compound  symmetry  case  method  magnetization M [μB per atom]  expt.
MnBiSbTe4  -  free-standing 2D crystal  SCAN  0.71  -
Fe-Pt-Ni compound Fe5Pt2Ni3  P2/m, #10  external pressure of 8 GPa  r2SCAN  1.71  -
Hf2WVO8 (hafnium tungsten vanadium oxide)  Cmmm, #65  biaxial ε_∥ = +2%, (100) plane  HSE06  0.25  -
Re-Pt-Ni compound RePt2Ni  P4/mmm, #123  cell parameters taken from FePt2Ni  PBE  0.00  -
Cu3Au-type MnPt3  -  -  PBE  1.07  saturation moment per atom 1.01 μB (Cu3Au type, 0 K, ordered state)
monoclinic MnSb2S4  -  -  r2SCAN  0.71  -
Mn5GeSi2  Amm2, #38  -  PBE  1.51  -
Pd-Ni compound PdNi  P-6m2, #187  biaxial ε_∥ = +2.25%, (10-10) plane  AM05  0.54  -